DFT results

[r2SCAN ΔSCF on r2SCAN+rVV10 geometries] adsorbate-free Pt (111) facet, O atom (in CO; bonded to C; one of 2 alike) of the adsorbed product of the step Co(C5H5)(CO)* → Co(C5H5)* + CO* (earlier: CoCp(CO)2 dissociates at its bond to CO), coverage 0.94 per nm² (remark: its lab check passed, but had no case like this; the program warned about the relaxation's electronic state; the product may have lower forms): O 1s binding energy (referenced to the Fermi level, calibrated to one measured line) = 530.38 eV
[HSE06 ΔSCF] 4H-SiC substrate with its polar faces covered by nitrided SiO2, O atom (bonded to 2 Si at 1.61 to 1.68 Å with an angle of 125°; 2.5 Å from the defect's centre; 0.9 Å into the amorphous SiO2 from the interface at the Si face (0001) of 4H-SiC) at an O vacancy with added H (charge +1; 0.8 Å into the amorphous SiO2 from the interface at the Si face (0001) of 4H-SiC) in a stack (remark: atoms' shifts narrowly missed their lab check; one small model of the interface; a lower structure may be missing): change in the same atom's O 1s binding energy on introducing the defect = 1.06 eV
[HSE] oxygen interstitial near the heterointerface of an amorphous HfO2 film on amorphous InGaZnO4, 0.0 Å into the amorphous HfO2 from interface 1, bonded to 2 O at charge +2, bonded to 1 Ga + 1 Hf + 1 Zn at charge -2 (remark: one site in one model; includes a wider rearrangement of the stack; the defect moves or rebonds away from this site; not converged with the cell's size; its depth differs with its charge; this method missed its lab check): 0/-2 trap level above the valence band edge of amorphous InGaZnO4 = 1.58 eV, EC − Et (0/-2, a-InGaZnO4) = 1.05 eV, 0/-2 trap level above the valence band edge of amorphous HfO2 = 1.31 eV, EC − Et (0/-2, a-HfO2) = 4.24 eV
[r2SCAN-D4/SMD//B3LYP-D4] aqueous cleavage of the Si-O bond of Si(OSiH3)2(CH3)-OSiH3 (a cluster model of a low-k organosilicate) by water (helped by F⁻), 3 further explicit waters, etchant at 1 mol/L, associative path (remark: this method missed its lab check): Δ‡G at 25 °C (greatest increase from the reactants or any preceding local minimum) = 80.7 kJ/mol, log10 of the Eyring rate constant per bond (s⁻¹) at 25 °C and 1 M etchant = -1.3